PBEsol run on trigonal Ru₂CoRh₃ (space group P3m1) finished: magnetic moment = 0.25 μB per atom
vdW-DF2 run on In2GaAs2Sb (space group Imm2), (100) surface, 6.5 Å film finished: EA = 4.48 eV
SevenNet-l3i5 (machine-learned potential) run on tetragonal ordered Mg₀.₅Zn₀.₅O(001) surface (space group I4₁/amd), film thickness 4.3 Å finished: γ_surf = 0.69 J m-2
PBEsol run on cubic elemental iron (space group Fm-3m) (remark: doubtful) finished: magnetic moment = 0.09 μB per atom [observed: Fe (bcc, Im-3m): saturation moment per atom 2.2 μB (0 K)]